When SrCaPt$_{2}$Ga in Imm2 (-1.5% (010) biaxial strain) is calculated with hybrid DFT (HSE06), the N(E) within ~0.2 eV of E$_{F}$ is 0.282 states/eV per atom, the strain energy is 4.829 meV/atom and the average in-plane normal stress (+ tensile, − compressive) is -2.295 GPa.